Computed values

* SrZnPdGe₂ (No. 119): DFT (PBEsol) C33 135.5 GPa, C44 37.27 GPa, ħω_p (directional average) 5.175 eV, Drude ħω_p (ab-plane component) 4.841 eV, intraband plasma frequency ω_p (E ∥ c) 5.785 eV, mean ρ_0 × λ over crystal directions 14.62 10⁻¹⁶ Ω m²
* NiAu2Sn2 (P-6m2): DFT (PBEsol) C33 210.6 GPa, C44 20.79 GPa, Voigt-Reuss-Hill Poisson ratio ν_VRH 0.385, longitudinal wave velocity of the polycrystalline aggregate 3.567 km/s, transverse acoustic velocity v_T in polycrystalline form 1.542 km/s, Debye temperature from elastic constants 195.0 K
* Ti₂Pt₂Au₂InAl (No. 115): DFT (PBEsol) C33 183.7 GPa, C44 42.87 GPa, Voigt-Reuss-Hill Poisson ratio ν_VRH 0.411, longitudinal wave velocity of the polycrystalline aggregate 3.963 km/s, transverse acoustic velocity v_T in polycrystalline form 1.544 km/s, Debye temperature from elastic constants 205.4 K
* Pd2NiRu5 (I4/mmm): DFT (PBEsol) C33 403.2 GPa, C44 180.4 GPa, Voigt-Reuss-Hill Poisson ratio ν_VRH 0.290, longitudinal wave velocity of the polycrystalline aggregate 6.270 km/s, transverse acoustic velocity v_T in polycrystalline form 3.410 km/s, Debye temperature from elastic constants 478.0 K
* MgAl₂Se₄ (No. 111): DFT-LDA C33 56.22 GPa, C44 24.05 GPa, Voigt-Reuss-Hill Poisson ratio ν_VRH 0.301, longitudinal wave velocity of the polycrystalline aggregate 4.290 km/s, transverse acoustic velocity v_T in polycrystalline form 2.289 km/s, Debye temperature from elastic constants 264.0 K
* Ti2Mo2Rh (I4/mmm): DFT (PBEsol) C33 370.1 GPa, C44 90.00 GPa, ħω_p (directional average) 3.977 eV, Drude ħω_p (ab-plane component) 4.539 eV, mean ρ_0 × λ over crystal directions 15.80 10⁻¹⁶ Ω m², basal-plane resistivity scaling figure of merit (ρ_0λ) 11.82 10⁻¹⁶ Ω m²
* Hf₂TiTaN (No. 123): DFT (PBEsol) C33 277.9 GPa, C44 115.1 GPa, ħω_p (directional average) 4.561 eV, Drude ħω_p (ab-plane component) 4.606 eV, intraband plasma frequency ω_p (E ∥ c) 4.472 eV, mean ρ_0 × λ over crystal directions 10.98 10⁻¹⁶ Ω m²
* Pt₈Pd₂ZnHg (No. 139): DFT (PBEsol) C33 303.6 GPa, C44 70.30 GPa, Voigt-Reuss-Hill Poisson ratio ν_VRH 0.386, longitudinal wave velocity of the polycrystalline aggregate 4.120 km/s, transverse acoustic velocity v_T in polycrystalline form 1.777 km/s, Debye temperature from elastic constants 241.7 K
* Cu₃S₂Se (No. 160): DFT (PBEsol) C33 150.8 GPa, C44 16.95 GPa, Voigt-Reuss-Hill Poisson ratio ν_VRH 0.416, longitudinal wave velocity of the polycrystalline aggregate 4.623 km/s, transverse acoustic velocity v_T in polycrystalline form 1.756 km/s, Debye temperature from elastic constants 227.6 K
* AgCuCdGeS4 (I-4): DFT (PBEsol) C33 86.74 GPa, C44 31.54 GPa, highest Γ-point phonon frequency of the simulation cell 362.2 1/cm, Voigt-Reuss-Hill Poisson ratio ν_VRH 0.358, longitudinal wave velocity of the polycrystalline aggregate 4.627 km/s, transverse acoustic velocity v_T in polycrystalline form 2.176 km/s
* PdIr₂Si₂ (No. 164): HSE06 hybrid DFT C33 213.0 GPa, C44 36.15 GPa, Voigt-Reuss-Hill Poisson ratio ν_VRH 0.411, longitudinal wave velocity of the polycrystalline aggregate 4.609 km/s, transverse acoustic velocity v_T in polycrystalline form 1.793 km/s, Debye temperature from elastic constants 249.5 K
* Mo₂Ru₄IrAl (No. 166): DFT (PBEsol) C33 478.1 GPa, C44 114.9 GPa, Voigt-Reuss-Hill Poisson ratio ν_VRH 0.294, longitudinal wave velocity of the polycrystalline aggregate 6.193 km/s, transverse acoustic velocity v_T in polycrystalline form 3.347 km/s, Debye temperature from elastic constants 460.6 K